Crystal	Space group	Case	Theory	Remark	Highest zone-center phonon [cm-1]
ZrSe2	I-42d	-	PBEsol	without LO-TO splitting	269
RbK3Ge2As4	#8	+1% [100] uniaxial strain	PBEsol	without LO-TO splitting	269
Rb3CsS2	#115	-	SevenNet-l3i5+D3(BJ) (machine-learned potential)	without LO-TO splitting	169
K2AgIrCl6	P-3m1	-	Hartree-Fock	without LO-TO splitting	316